First-principles data

Co5Fe4Ge3 [#44], double counting: fixed, kelvin: 600 by PBEsol+DMFT at 600 K with a fixed double counting => magnetic-ion PDOS normalized to the total DOS at the poorer DMFT gap edge (0 when the gap is absent or determined by a wide band) 0.0 %
VBaS3 [#194] by DFT (r2SCAN) => magnetic moment 0.20 μ_B/atom